Simulation summary

- rhombohedral IrCo$_2$Al$_4$ [R$\bar{3}$m, No. 166]: optB88-vdW density of states within about 0.4 eV of the Fermi energy 0.576 states/eV per atom
- orthorhombic Ni$_5$Al$_3$ [Pbam, No. 55]: r2SCAN E$_f$ -0.56 eV/atom